Formula, Symmetry, System, Theory, Remark, Energy of substitution [eV]
Nb2WCN2, P3m1, "Cl on the C site, 1 in 4", LDA, doubtful: it includes the strain energy of another functional's geometry, 3.2